Calculated properties

Calculations on cesium gadolinium sulfate (CsGd(SO₄)₂) (R32, No. 155) with r²SCAN yield a magnetisation of 0.40 T.
With r2SCAN+rVV10, we obtain for VPt₂S₆ (P1̄, No. 2) a magnetisation of 0.067 T.
Calculations on RbCuCo2Br8 (P-3) with r2SCAN+U+rVV10 yield a magnetisation of 0.14 T and a spin polarisation at Fermi level of 83 %.
With r²SCAN, we obtain for NpNa₆O₆ (R3̄, No. 148) a magnetisation of 0.065 T.